crystal & space group & system & expt. & functional & remark & work function [eV] \\
\hline
Mn-Co-Ni compound MnCoNi₂ & I4/mmm & (100) face, 3.5 Å film & - & PBEsol & - & 4.54 \\
Hf-Ag-Zn compound HfAgZn & - & (11-20) thin film, about 9 Å thick, with In for the outermost Ag & - & HSE06 & doubtful & 4.36 \\
ScZrZn3 & - & (010) film, about 13 Å thick (on the ordered crystal's own axes) & - & r2SCAN & - & 3.00 \\
vanadium silicide (V₅Si) & Cmmm & (010) face, 12.2 Å film & - & r2SCAN+D3(BJ)-ATM & - & 5.05 \\
Ag-Zn-Al compound Ag₃Zn₄Al₄ & P-1 & (100) face, 4.7 Å film & - & r2SCAN+SOC & - & 4.33 \\
Mg-In-Sn-Bi compound MgInSnBi & - & (110) thin film, about 7 Å thick (on the ordered crystal's own axes), with Pb for the outermost In & - & HSE03 & - & 3.97 \\
titanium arsenide (Ti₂As) & Pnma & (001) face, 16.3 Å film & - & PBEsol & - & 4.07 \\
Y-Sc-Sn compound YScSn & P4/nmm & (101) face, 7.7 Å film & - & r2SCAN & - & 2.45 \\
PdAuSn & I4mm & (110) surface, 12.5 Å film & - & HSE12s & - & 4.67 \\
YB₄ (yttrium tetraboride) & P4/mbm & (101) face, 5.2 Å film & YB4 (phase not stated): work function 3.45 eV (1890 K, effective work function, approximate, thermionic emission) & HSE06 & - & 3.98 \\
Ti-Zn compound TiZn₃ & P6₃/mmc & (0001) face, 6.4 Å film & - & vdW-DF-C09 & - & 3.90 \\
zirconium molybdenum nitride (ZrMoN) & P4/nmm & (101) face, 11.8 Å film & - & PBEsol & - & 4.05 \\